{"formula": "B atom adsorbed on the Ru(10-15) surface", "xc": "RPBE//rev-vdW-DF2", "remark": "the same calculation in rev-vdW-DF2 missed its lab check", "E_f (vs. BH₃(g), H₂(g)) [eV]": -1.60}
{"formula": "Cl occupying the oxygen site in underdense a-InGaZnO₄ (ρ = 5.24 g cm⁻³)", "case": "O site, pre-defect bonds 2.02/2.04 Å to Zn and 2.22/2.23 Å to In, E_F = E_C, vs. ½Cl₂ and ½O₂", "xc": "DD-PBE0", "remark": "a learned potential made the glass; not checked against measurements; one site in one model", "formation energy in charge state +1 [eV]": 1.70, "formation energy in charge state -1 [eV]": 1.99}
{"formula": "Mo(C₂H₅)F on Mo(110)", "xc": "r2SCAN+rVV10//rev-vdW-DF2", "remark": "the same calculation in rev-vdW-DF2 missed its lab check", "ΔE_f [Mo(s), CH₄(g), HF(g), H₂(g) reference] [eV]": -0.01}
{"formula": "Rh(CH2CHCH)(CO)2 adsorbed on Rh(111)", "xc": "RPBE//rev-vdW-DF2", "remark": "the same calculation in rev-vdW-DF2 missed its lab check", "ΔE_f [Rh(s), CH₄(g), H₂O(g), H₂(g) reference] [eV]": 6.73}
{"formula": "Ir(CF₃C(O)CC(CF₃)O)(CO)₂ adsorbate on the Ir(211) slab", "xc": "r2SCAN+rVV10//rev-vdW-DF2", "remark": "the same calculation in rev-vdW-DF2 missed its lab check; some starts fell apart, so it may be short-lived", "formation energy (reference states: Ir(s), CH₄(g), H₂O(g), HF(g), H₂(g)) [eV]": 11.24}